According to transition-state theory on rev-vdW-DF2//r2SCAN+rVV10, the reaction O-H* + SiH3Cl → O-SiH3* + HCl on non-crystalline SiO2 with 4.1 surface OH groups per square nanometer (1.45 nm² supercell, gas pressure 10 Pa) (remark: this method missed its lab check on sticking probabilities; one patch of a glass that a learned potential made; the adsorbed and transition states count from slightly different forms of the surface; the reference surface relaxed to a lower form; the slab has a lower form) has a Arrhenius activation energy of the reaction from the adsorbed state (250 °C) of 1.01 eV and a log10 of the rate constant of the reaction from the adsorbed state in s⁻¹ (250 °C) of 1.6.
According to r2SCAN-D4//ωB97X-D3(BJ), the process SeO2Cl(g) + e⁻ → SeO2(g) + Cl⁺(g) + 2e⁻ (remark: not checked against measurements) has a thermochemical threshold energy at 0 K of 13.97 eV.
At the ωB97X-D3(BJ) level, gaseous Ni(CO)(N2)⁻ (doublet, anion of: carbonyl(dinitrogen)nickel) shows a Ni-C distance of 1.702 Å, a Ni-N distance (center to ligand) of 1.795 Å and a C-Ni-N angle of 180 degrees.
According to DFT (r2SCAN), an O atom (bonded to 2 In and 1 Ga; 2.67 Å from the defect) at an O vacancy holding one H (charge -1; as H on metal; the missing O was bonded to 2 In and 2 Ga; nearest metals Ga at 2.0 Å, In at 2.2 Å, In at 2.4 Å, Ga at 2.5 Å and Ga at 3.3 Å) in a-InGaO (In:Ga = 3:1) (remark: not checked against measurements; a learned potential made the glass; it may ionize in a larger cell; metals trap two of the electrons, and in HSE06 such forms are almost never as stable as charge +1; includes a lasting rearrangement of the glass; without the cell's charged background, about 0.2 eV higher per unit of positive charge; with the core hole its sign may differ) has an initial-state O 1s binding-energy shift (relative to its element's mean in the defect-free film) of 0.14 eV and an initial-state O 1s binding-energy shift (relative to the same atom without the defect) of 0.31 eV.
At the r2SCAN+rVV10 level, a free-standing fluorite (Fm-3m) CeO2(100) slab with 2 cation layers (unpassivated) (remark: this method missed its lab check; it may have no barrier to the lower form; only metastable) shows a change from the bulk in the spacing between cation layers 1 and 2 (counted from the face with the higher vacuum level) of -1.1 %.
At the r2SCAN+rVV10 level, a single Pt adatom on bare wurtzite ZnO(10-10) (unreacted adsorbed state) (remark: this method missed its lab check) shows a binding energy against the free atom (positive if bound) of 3.09 eV.
At the harmonic transition-state theory on RPBE//rev-vdW-DF2 level, the dissociation of adsorbed CF2O into adsorbed CFO and F on Ir(111) (remark: the reactant is unbound in this method, so this means little) shows a log10 of the forward rate constant in s⁻¹ (200 °C) of 12.2, a log10 of the forward rate constant in s⁻¹ (300 °C) of 12.3 and a log10 of the forward rate constant in s⁻¹ (400 °C) of 12.3.
According to r2SCAN + a Boltzmann size-effect model, Al2 Ni1 Sc1 (space group Cmcm) ((011)-oriented single crystal, current direction [100], completely diffuse boundary scattering at the surfaces) (remark: not checked against measurements; its bulk resistivity comes from a calculation that missed its lab check) has a thin-film resistivity at 295 K (5 nm thick) of 20.1 μΩ cm, a thin-film resistivity at 295 K (10 nm thick) of 15.7 μΩ cm and a thin-film resistivity at 295 K (20 nm thick) of 13.4 μΩ cm.
According to DFT (r2SCAN), a V_Si-Ge_Si pair in Si (silicon) (total magnetization (μB): 0 for q = 0, 1 for q = -1, metastable minimum for q = -1) (remark: the spin is unsure; the carrier changes its orbital on the way; such barriers missed their lab check, and real ones can be far lower) has a Marcus capture barrier (electron capture at charge 0) of 0.03 eV and a Marcus capture barrier (hole capture at charge -1) of 0.29 eV.
At the RPBE level, a single Cu adatom on Ge-substituted Mo(110) (Ge in 1/4 of the top layer) (remark: not checked against measurements; the added element's arrangement is assumed) shows a hopping diffusion barrier in the easiest direction of 0.461 eV and a barrier for exchange with a surface atom of 0.791 eV.
At the DD-r2SCAN level, As_i in GaAs (gallium(III) arsenide) (lowest-energy structure taken separately for each charge) shows a lowest principal value of the elastic dipole (positive if it expands the crystal) (charge +1, Fermi level at the valence band top) of 9.9 eV, a middle principal value of the elastic dipole (positive if it expands the crystal) (charge +1, Fermi level at the valence band top) of 11.0 eV and a highest principal value of the elastic dipole (positive if it expands the crystal) (charge +1, Fermi level at the valence band top) of 22.1 eV.
According to DFT-LDA, an antiparallel-stacked SnS2 bilayer in the AbC AcB configuration (P = 1 GPa along the layer normal, ABC notation starting at the bottom, uppercase for anion sites) (remark: not checked against measurements) has an interlayer spacing between the facing atomic planes of 2.634 Å, an electrostatic potential step (vacuum above minus below) of 39.9 mV, an interlayer shear mode of rigid layers of 27.8 cm-1, an interlayer breathing mode of rigid layers of 42.8 cm-1 and a mean electrostatic potential at the upper layer's atoms minus the lower's of 40.7 mV.
At the r2SCAN+rVV10//rev-vdW-DF2 level, Co/Si-terminated CoSi(100) with adsorbed cyclo-CH2CH2CH2CH2CH (remark: the same calculation in rev-vdW-DF2 missed its lab check; the slab's lower magnetic state isn't used) shows a formation energy (against CH4(g) and H2(g)) of 3.54 eV.
At the r2SCAN + Landauer transport level, the Al-rich antiphase domain boundary on (1 0 0), displacement 1/2[1 -1 1], in CsCl-type ScAl (remark: this method missed its lab check on pure metals' clean boundaries; without spin, though a magnetic state lies lower) shows a specific resistance of 2.20 fΩ m², a mean electron reflection probability of 45.5 % and a Landauer conductance per area of 0.2066 ×10¹⁵ S/m².
At the r2SCAN+rVV10//rev-vdW-DF2 level, CH2CCH2 on the (111) surface of platinum (remark: the same calculation in rev-vdW-DF2 missed its lab check on binding energies) shows a harmonic free energy of adsorption at 10 Pa (200 °C) of -1.48 eV, a harmonic free energy of adsorption at 10 Pa (300 °C) of -1.20 eV and a harmonic free energy of adsorption at 10 Pa (400 °C) of -0.93 eV.
At the rev-vdW-DF2//r2SCAN+rVV10 level, the etch step HCl(g) → Cl (on 3 W) + H (on 3 W) (HCl breaking its H-Cl bond) on bare W(110) surface (cell area 1.13 nm²) (remark: not checked against measurements) shows a reaction energy (from the separated reactants to the product) of -2.68 eV.